ωB97M-V//ωB97X-D3(BJ) run on gaseous CaH, name: calcium monohydride finished: Ca 4s share of the orbital emptied by vertical ionization = 71 %, H 1s share of the orbital emptied by vertical ionization = 15 %, share of the orbital emptied by vertical ionization that lies outside the free atoms' occupied shells = 14 %, root-mean-square radius of the orbital emptied by vertical ionization = 2.3 Å